DFT results

Stillinger-Weber (force field) run on HgS₃Se₂Zn₄ (No. 160) finished: Voigt–Reuss–Hill shear modulus = 27.93 GPa, E_Hill = 74.79 GPa, C11 = 110.1 GPa, C12 = 56.33 GPa, C13 = 58.18 GPa, C33 = 132.7 GPa
revPBE run on AgOsS₃ (No. 161), under biaxial strain of +2% in the (0001) plane, other dimensions fixed finished: calculated bandgap energy = 0.00 eV
GGA-PBE run on CHfNNb (No. 160), ε_[0001] = -1.5%, uniaxial finished: average DOS within approximately ±0.2 eV of the Fermi level = 0.339 states/eV per atom, average Fermi velocity = 6.586 10⁵ m/s, E_strain = 3.020 meV per atom, uniaxial stress σ (positive in tension) = -5.482 GPa
PW91 run on Co4Al3Fe (P4/mmm), +1% biaxial strain in the (100) plane finished: magnetization M = 0.66 μB per atom
LDA run on FeSi (No. 191) finished: magnetization M = 0.55 μB per atom; vs measured: FeSi (phase not stated): saturation moment per atom 0.1 μB (5 K, disordered alloy, per Fe atom, magnetisation measurements)
GGA-PBE run on AlCo (No. 166), (10-11)-layered antiferromagnetic order finished: average DOS within approximately ±0.4 eV of the Fermi level = 1.057 states/eV per atom, largest single-site spin moment (m_max) = 0.001 μ_B
MACE-MPA-0 (machine-learned potential) run on CHf₂Si (No. 59) finished: formation energy per atom = -0.66 eV per atom
r²SCAN run on L10 PdPt finished: V/N = 15.1 Å³ per atom
GGA-PBE run on ordered AlAs₀.₅Sb₀.₅ (No. 115), keeping the Ga₂AsSb lattice finished: K_0 = 57 GPa
GGA-PBEsol run on Mn2PI (R-3m) (remark: not the ground state) finished: average DOS within approximately ±0.2 eV of the Fermi level = 0.690 states/eV per atom, average Fermi velocity = 2.507 10⁵ m/s, spin polarisation in the vicinity of the Fermi level = -28.52 %, largest single-site spin moment (m_max) = 2.478 μ_B
GFN1-xTB (tight binding) run on wurtzite Si₀.₅Ge₀.₅ (No. 186) finished: lowest optical-branch frequency at the BZ center (negative for an imaginary mode) = 62.07 cm⁻¹
r²SCAN run on GeSiW (No. 153), ε_[0001] = -0.75%, uniaxial finished: V/N = 14.1 Å³ per atom
PET-OMat-S (machine-learned potential) run on ruthenarsenite (AsRu) finished: V/N = 15.5 Å³ per atom
r²SCAN run on ZnSiO3 (Imm2) finished: unit cell dimension a = 2.743 Å, b-axis length = 10.85 Å, length of lattice vector c = 5.851 Å, crystallographic density D_x = 5.399 g/cm3, average nearest-neighbor distance = 1.827 Å; vs measured: ZnSiO3 (amorphous): density 3.86 g/cm³ (glass)
SevenNet-l3i5 (machine-learned potential) run on K₂O₃PbSn (No. 5), under biaxial strain of +2% in the (001) plane, other dimensions fixed finished: E_strain = 2.245 meV per atom, average in-plane normal stress (+ tensile, − compressive) = 0.757 GPa
HSE06@PBE run on GeHfO₈Zr₂ (No. 1) finished: calculated bandgap energy = 5.81 eV
GGA-PBEsol run on ordered InSb₀.₂As₀.₈ (No. 160) finished: formation energy per atom = -0.16 eV per atom
HSE06@PBE run on AgO₃P (No. 160) finished: calculated smallest direct gap = 3.447 eV
r²SCAN+D3(BJ) run on ordered WS₀.₅Se₁.₅ (No. 31) finished: calculated bandgap energy = 1.11 eV
PET-OMat-S (machine-learned potential) run on L10 IrV (No. 123), biaxial ε_∥ = +1.5%, (001) plane (remark: without LO-TO splitting) finished: top zone-centre optical mode = 209 cm⁻¹
EAM (force field) run on CoFe₄Pd₅ (No. 123) finished: lowest optical-branch frequency at the BZ center (negative for an imaginary mode) = 51.14 cm⁻¹
GGA-PBEsol run on As₆Ga₅Sb (No. 25), keeping the Ga₅AlAs₆ lattice finished: average nearest-neighbor distance = 2.425 Å, ⟨d⟩ from the Sb site to its 4 NNs = 2.726 Å
HSE06@PBE run on BiSbTe₃, two-dimensional (2D) nanosheet, biaxially strained in plane by +1.5% finished: calculated smallest direct gap = 1.386 eV
GGA-PBEsol run on BaO₃Ti (No. 221), keeping the BaPbO₃ lattice finished: K_0 = 52 GPa; vs measured: unstrained BaO3Ti (tetragonal, P4mm): bulk modulus 177 GPa (polycrystal, 293 K, isotropic average from single-crystal data)